{"compound": "amorphous Si2N2O slab bearing 1.7 NH2, 3.4 OH and 3.4 NH per square nanometer of surface", "system": "band of the O-H stretch of OH bonded to Si (the higher in wavenumber of 2 such; one mode per cell), 1.2 nm² surface cell", "method": "r2SCAN+rVV10", "remark": "such values missed their lab check in r2SCAN+rVV10; one small patch, and a learned potential made the glass", "harmonic vibrational frequency [cm^-1]": 3806, "anharmonic frequency (Morse estimate) [cm^-1]": 3620, "harmonic band position after H → D exchange [cm^-1]": 2771}
{"compound": "silicon (100)-(2×1) surface with one OH group and one hydrogen atom per dimer and the groups lined up on one side of the row", "system": "band of the bend of OH bonded to Si (one mode per cell) at the reacting site after the step O-H* + HfCl4 → O-HfCl3* + HCl, 1.2 nm² surface cell", "method": "rev-vdW-DF2", "remark": "the product may have lower forms", "harmonic vibrational frequency [cm^-1]": 840}